First-principles data

Formula; Space group; Case; Theory; Remark; Formation energy above that of the most favorable W site, at the Ni-rich extreme where the formation energy of a native defect falls to zero [eV]
NiSi2; Fm-3m; interstitial W; DFT-r2SCAN; "not checked against measurements; the real crystal may never be dilute in its defects"; 0.41